First-principles data

PBE run on monoclinic HfZrSi₂O₈ (No. 6) finished: lattice constant a = 5.436 Å, cell parameter along the b axis = 3.634 Å, lattice constant c = 6.891 Å, crystal density = 5.661 g/cm³, average nearest-neighbor distance ⟨d_NN⟩ = 1.747 Å, ∠(a, c) of the conventional cell = 102.0 °
PBE+D3(BJ) run on BiSbTe2Se (R3m), sheet, 1 layer (remark: doubtful) finished: CBM depth below vacuum = 4.67 eV